Calculated properties

gaseous WH2F2, name: difluorodihydridotungsten
functional: binary-encounter-Bethe (BEB) theory on Hartree-Fock orbitals with an ωB97M-V threshold
remark: not checked against measurements; Hartree-Fock's electronic state may differ from DFT's; a ground state's spin is unsure
peak total electron-impact ionisation cross-section: 7.03 Å²
peak position of the electron-impact ionization cross section: 92 eV